Computed values

Si(100)-p(2×2) (clean, buckled dimers), band of the C-H stretch of CH3 bonded to N (mixed with the antisymmetric C-H stretch of CH3 bonded to N; the higher in wavenumber of 2 such; one mode per cell) at the reacting site after the step HfCp(NMe2)3 → Hf(C5H5)(NMe2)2* + NMe2*, supercell cross-section 1.2 nm² by DFT-PBEsol (remark: not checked against measurements; the product may have lower forms) → IR band intensity per simulation cell (electric field along the surface normal) 12 km/mol
low-cristobalite SiO2(101) (single-silanol coverage: 4.9 nm⁻²), band of the O-H stretch of OH bonded to Si (one mode per cell) at the reacting site after the step O-HfCl3* + H → O-HfCl2* + HCl (earlier: HfCl4 binds at O-H and loses Cl as HCl), supercell cross-section 1.6 nm² by rev-vdW-DF2 (remark: not checked against measurements; the product may have lower forms) → IR band intensity per simulation cell (electric field along the surface normal) 43 km/mol
bare (0001)-oriented Ru, band of the bend of CH bonded to two C and Ru (the 6th highest in wavenumber of 7 such; 3 modes per cell) at the reacting site after the step RuCp2 → Ru(C5H5)* + C5H5*, supercell cross-section 1.0 nm² by r²SCAN+rVV10 (remark: not checked against measurements; the product may have lower forms) → IR band intensity per simulation cell (electric field along the surface normal) 0.1 km/mol
amorphous InGaZnO4 with 6.9 OH per nm², band of the skeletal bend at N bonded to two C and Si (mixed with the torsion of CH3 bonded to C; skeletal bend at CH2 bonded to C and N; the lower in wavenumber of 2 such; one mode per cell) at the reacting site before the step O-H* + O-SiH2(NEt2)* → (O)2SiH2* + HNEt2 (earlier: SiH2(NEt2)2 binds at O-H and loses NEt2 as HNEt2), 1.2 nm² cell by r²SCAN+rVV10 (remark: not checked against measurements; one small patch, and a learned potential made the glass) → IR band intensity per simulation cell (electric field along the surface normal) 0.1 km/mol
β-Si3N4(0001) with 6.0 NH2/nm² and 6.0 NH/nm², band of the antisymmetric Si-N stretch of N bonded to Hf and two Si (one mode per cell) at the reacting site after the step N-H* + HfCl4 → N-HfCl3* + HCl, supercell cross-section 1.5 nm² by r²SCAN+rVV10 (remark: not checked against measurements; the product may have lower forms) → IR band intensity per simulation cell (electric field along the surface normal) 57 km/mol
bare (111)-oriented Au, band of the umbrella of CH3 bonded to N (one mode per cell) at the reacting site after the step SiMe3(NMe2) → SiMe3* + NMe2*, supercell cross-section 1.2 nm² by r²SCAN+rVV10 (remark: not checked against measurements; the real surface's full reconstruction is left out; the product may have lower forms) → IR band intensity per simulation cell (electric field along the surface normal) 0.0 km/mol
AlN(10-10) with all Al on-top sites singly occupied by NH2 and all N on-top sites by H, band of the rock of NH2 bonded to Al and Hf (one mode per cell) at the reacting site after the step N-H* + HfCl4 → N-HfCl3* + HCl, supercell cross-section 0.9 nm² by r²SCAN+rVV10 (remark: not checked against measurements; noisy force constants; the product may have lower forms; less sure, as it couples to atoms that were held) → IR band intensity per simulation cell (electric field along the surface normal) 0.2 km/mol
amorphous HfO2 with 6.7 OH/nm², band of the bend of OH bonded to two Hf (mixed with the Hf-O stretch of OH bonded to two Hf; the 6th highest in wavenumber of 6 such; one mode per cell) at the reacting site before the step O-H* + O-HfCl3* → (O)2HfCl2* + HCl (earlier: HfCl4 binds at O-H and loses Cl as HCl), supercell cross-section 1.2 nm² by DFT-PBEsol (remark: not checked against measurements; one small patch, and a learned potential made the glass) → IR band intensity per simulation cell (electric field along the surface normal) 25 km/mol
Ge (001) (2×1 phase, H-capped elsewhere), band of the antisymmetric B-H stretch of BH2 bonded to two Ge (one mode per cell) at the reacting site after the step B2H6(g) → BH3* + BH3(g) (at the two atoms of one dimer (bare Ge and bare Ge)), supercell cross-section 2.6 nm² by r²SCAN+rVV10 (remark: not checked against measurements; the product may have lower forms) → IR band intensity per simulation cell (electric field along the surface normal) 0.0 km/mol
hydroxylated α-Al2O3(0001) slab bearing 15.3 bridging OH per square nanometer of surface, band of the antisymmetric C-H stretch of CH3 bonded to Si (6 modes per cell) at the reacting site before the step O-SiMe3* + ZnEt2 → O-ZnEt* + SiMe3Et (earlier: SiMe3(NMe2) binds at O-H and loses NMe2 as HNMe2), supercell cross-section 1.4 nm² by DFT-PBEsol (remark: not checked against measurements; rough, from few k-points) → infrared band strength per cell, summed over the two in-plane axes 54 km/mol
bare (110)-oriented Mo, band of the symmetric Mo-C stretch of C bonded to two C and two Mo (mixed with the symmetric Mo-C stretch of CH bonded to two C and two Mo; skeletal bend at CH bonded to two C and two Mo; one mode per cell) at the reacting site after the step C5H5* → C5H4* + H* (earlier: Cp is adsorbed alone), supercell cross-section 1.1 nm² by DFT-PBEsol (remark: not checked against measurements; the product may have lower forms) → IR band intensity per simulation cell (electric field along the surface normal) 0.2 km/mol